Calculations on As4Te5 in P2_1/m (at 1.5 GPa) with HSE06+D3 yield a calculated electronic band gap of 1.0 eV.

Calculations on BiOF (bismuth oxyfluoride) in R-3m (on the lattice of HoOF) with DFT-r2SCAN yield a calculated electronic band gap of 3.2 eV. Experimentally, unstrained BiOF (matlockite (PbFCl) type, P4/nmm) has a band gap of 3.6 eV.

Calculations on La3In2Ga in P-3m1 (+1.6% biaxial strain in the (11-20) plane) with DFT-HSE06 yield a calculated electronic band gap of 0.0 eV.

With DFT-HSE06, we obtain for HgAsP in R3m a calculated electronic band gap of 0.5 eV.